At the GGA-PBEsol level, cubic Cu7Ge (#225) shows a G of 49 GPa and a Young's modulus of 134 GPa. According to G0W0 with spin-orbit coupling, tetragonal CdBeO2 (#122) has a theoretical Eg of 3.4 eV. At the an optimally tuned hybrid (PBE-based, with a spin-orbit correction) level, rhombohedral NaSbTe2 (#166) shows an offset of the lowest direct gap above the band gap, calculated with the optimally tuned hybrid of 0.18 eV. According to r²SCAN, a (111) slab of orthorhombic Ca3Pt2Si2 (#57) has an E_surf of 1.0 J/m².